First-principles data

Within DFT-PBEsol, orthorhombic ZnCo6Ti5 (Immm, orthorhombic) is found to have a mean density of states in a window of roughly ±0.4 eV centred on E_F of 0.888 states/eV per atom, a spin polarization near E_F of 16.26 %, a Voigt–Reuss–Hill shear modulus of 69.84 GPa, an aggregate Young's modulus Y (VRH) of 185.7 GPa, a maximum local spin moment of 0.656 μB and a Poisson's ratio from the Hill-averaged bulk and shear moduli of 0.329. Within r2SCAN+SOC, the neutral point defect V(Ta) in monoclinic Ru5Nb3Ta2 (P2/m, monoclinic) (simulation box of 30 atoms) is found to have a mean density of states in a window of roughly ±0.4 eV centred on E_F of 0.657 states/eV per atom. Within DFT (r2SCAN), the point defect Sc(La) in orthorhombic CuLa2O4 (Cmce, orthorhombic) (1 in every 8 substituted) is found to have a mean density of states in a window of roughly ±0.4 eV centred on E_F of 0.152 states/eV per atom. Within DFT (r2SCAN), Co5NiB2 (Pmn21) is found to have a mean density of states in a window of roughly ±0.4 eV centred on E_F of 0.782 states/eV per atom, a spin polarization near E_F of -61.57 % and a maximum local spin moment of 1.589 μB. Within hybrid DFT (HSE06), a neutral H interstitial in BaSrMgPd (R3m) (28-atom cell) is found to have a mean density of states in a window of roughly ±0.4 eV centred on E_F of 0.593 states/eV per atom. Within r2SCAN+D3(BJ), the point defect Sn(V) in 1T-VSe2 (1 in every 9 substituted) (remark: not the ground state; doubtful) is found to have a mean density of states in a window of roughly ±0.4 eV centred on E_F of 0.635 states/eV per atom. Within r2SCAN+rVV10, the neutral point defect V(Ni) in cubic NiFeSr2O6 (Fm-3m, cubic) (simulation box of 40 atoms) is found to have a mean density of states in a window of roughly ±0.4 eV centred on E_F of 0.544 states/eV per atom, a total spin moment m_s of the cell of 18.31 μB and a maximum local spin moment of 2.907 μB. Within r2SCAN+rVV10, tetragonal ScSrSb (I4/mmm, tetragonal) is found to have a mean density of states in a window of roughly ±0.4 eV centred on E_F of 1.016 states/eV per atom.